Compound, Space group, Case, Functional, Remark, Result
anti-CdI2-type Ti2O, P-3m1, "S substituting for O, 1 in 9", r2SCAN meta-GGA, -, density of states within about 0.4 eV of the Fermi level 0.396 states/eV per atom
Zr3Ti5N8, R-3m, -, HSE06 hybrid DFT, -, density of states within about 0.4 eV of the Fermi level 0.313 states/eV per atom
IrO6W, Fm-3m, "point defect Mo_W, 1 of 4 replaced", r2SCAN meta-GGA, "doubtful: the cells may be in different spin or electronic states, so their differences needn't come from the stated change", density of states within about 0.4 eV of the Fermi level 0.405 states/eV per atom
CNbV, C2/m, "neutral vanadium-on-Nb antisite, 36 atoms/cell", HSE06 hybrid DFT, -, density of states within about 0.4 eV of the Fermi level 0.333 states/eV per atom
MoNi2Si3, R3m, -, SCAN, -, density of states within about 0.4 eV of the Fermi level 0.442 states/eV per atom
Zr4InC2S, P-6m2, "neutral Zr vacancy (site 1 of 2), 32-atom cell", DFT (PBEsol), -, density of states within about 0.4 eV of the Fermi level 0.331 states/eV per atom
Sn5Ge7, P2, "In substituting for Ge (site 4 of 4), 1 in 14", optB88-vdW, -, density of states within about 0.4 eV of the Fermi level 0.159 states/eV per atom
RhRuZr4, P4/mmm, -, HSE12s, -, density of states within about 0.4 eV of the Fermi level 0.640 states/eV per atom
BaCaGa2Pt2, P-3m1, -, DFT-LDA, -, density of states within about 0.4 eV of the Fermi level 0.592 states/eV per atom
A15 SiW3, -, "neutral point defect V_W, 32 atoms/cell", DFT (PBEsol), -, density of states within about 0.4 eV of the Fermi level 0.447 states/eV per atom
Ca3Ni2Sb4Zn2, P-3m1, "point defect Hg_Zn, 1 of 6 replaced", r2SCAN+SOC, -, density of states within about 0.4 eV of the Fermi level 0.520 states/eV per atom
Co3Fe4Pd, I4/mmm, "point defect Rh_Co (next to 4 Co and 8 Fe), 1 of 12 replaced", DFT-LDA, -, density of states within about 0.4 eV of the Fermi level 1.044 states/eV per atom; spin polarisation near the Fermi level -50.08 %; net spin moment of the cell 63.33 μB; largest spin moment on one atom 2.702 μB